Calculated properties

According to r2SCAN, BaMg2Rh4Ge2 (barium magnesium rhodium germanide) (P4/mmm, tetragonal) has a formation energy per atom of -0.63 eV atom⁻¹. At the r2SCAN level, TiIrSi (P-62m) shows a formation energy per atom of -1.04 eV atom⁻¹. According to r2SCAN, Sc7Zr6B16 (R-3m) has a formation energy per atom of -0.84 eV atom⁻¹. According to r2SCAN, EuYTiO5 (P21/m) has a mass density of 5.61 g/cm3 and an E_coh per atom of 6.66 eV atom⁻¹. At the r2SCAN level, K3Mn2P2F (I4/mmm) shows a theoretical smallest direct gap of 0.57 eV. According to PBE, BaNbO2N (P3121) has a mean atomic volume of 14.3 Å3/atom. According to r2SCAN, Sn2WO5 (tin tungsten oxide) (C2/m, monoclinic) has a formation energy per atom of -1.79 eV atom⁻¹. At the HSE06 level, CsCu2P (R-3m) shows a theoretical smallest direct gap of 2.34 eV, a mass density of 4.12 g/cm3 and an energy above the convex hull of competing phases of -22 meV atom⁻¹. At the r2SCAN+D4 level, XeF4 (P21/c) shows a theoretical smallest direct gap of 3.80 eV. According to r2SCAN+U, CsMnVO4 (R-3m) has a theoretical smallest direct gap of 3.29 eV. According to r2SCAN+U, CuMnF4 (copper manganese fluoride) (C2/m, monoclinic) has a theoretical smallest direct gap of 0.95 eV. According to r2SCAN, UFe2C2 (uranium iron carbide) (P-3m1, trigonal) has a mass density of 10.45 g/cm3, an E_coh per atom of 6.01 eV atom⁻¹ and a density of states at the Fermi energy of 0.968 per eV per atom.